First-principles data

Hf(OMe)4 adsorbed on α-cristobalite SiO2(101) with 2.4 OSiMe3 and 2.4 OH per nm², coverage 0.61 per nm², intact | HSE06-D3//r2SCAN+rVV10 (remark: not checked against measurements; one of several forms of this termination; counts from the monomer, though the vapour can be largely dimers) | adsorption energy E_ads (negative = exothermic) -0.91 eV
benzaldehyde adsorbed on Si(100)-(2×1), with one H on each dimer atom, coverage 0.85 per nm², intact | r2SCAN+rVV10 (remark: not checked against measurements; at best metastable, as a reacted form is lower in r2SCAN+rVV10) | adsorption energy E_ads (negative = exothermic) -0.42 eV